Simulation summary

Crystal & Symmetry & Case & Method & Remark & Result \\
\hline
luzonite Ga3AlAs4 & P-43m & Pt(Al) defect, alloy with an ordered atomic arrangement & r2SCAN with HSE06 band edges & a charge may not be stable & maximum stable charge state 2 e \\
GaAlSb2 & P-4m2 & interstitial Li, an ordered alloy & DD-RSH-CAM & a lower state may be missing; this method missed its lab check & maximum stable charge state 1 e; q_min (lowest stable charge state) 0.00 e \\
α-quartz GeO2 & P3121 & interstitial Pt & HSE06 & a lower state may be missing; a further charge may be stable; this method missed its lab check & maximum stable charge state 3 e; q_min (lowest stable charge state) 0.00 e \\
InAl3P4 & P-43m & Cl(i) defect, alloy with an ordered atomic arrangement & r2SCAN with HSE06 band edges & a lower state may be missing; the guest may have taken a host atom's site; a charge may not be stable; a further charge may be stable & maximum stable charge state 3 e \\
B-niobium pentoxide & - & Ir(Nb) defect & r2SCAN with HSE06 band edges & a further charge may be stable & maximum stable charge state 4 e; q_min (lowest stable charge state) -2 e \\
rhombohedral perovskite lanthanum aluminate & - & Ce(Al) defect & HSE06 & a further charge may be stable; not checked against measurements & maximum stable charge state 1 e; q_min (lowest stable charge state) 0.00 e \\
cassiterite (tin dioxide) & - & Pt(Sn) defect & DD-RSH-CAM & - & maximum stable charge state 2 e; q_min (lowest stable charge state) 0.00 e \\
ferroelectric orthorhombic zirconia & - & Zn(Zr) defect & DD-RSH-CAM & - & maximum stable charge state 2 e; q_min (lowest stable charge state) -2 e \\